DFT results

| Compound | Symmetry | Functional | Result |
|---|---|---|---|
| wolframite indium orthotantalate | - | DFT (r2SCAN) | mean bond length at the In site for 6-fold coordination 2.170 Å |
| Sc2InAlN4 | Pmmm | DFT-PBE | mean bond length at the In site for 6-fold coordination 2.334 Å |
| InAlSc6Y2N10 | Pm | DFT-PBEsol | mean bond length at the In site for 6-fold coordination 2.286 Å; mean bond length at the Al site for 6-fold coordination 2.170 Å |
| Sc3InGa2N6 | C2/m | DFT-PBE | mean bond length at the In site for 6-fold coordination 2.302 Å; mean bond length at the Ga site for 6-fold coordination 2.214 Å |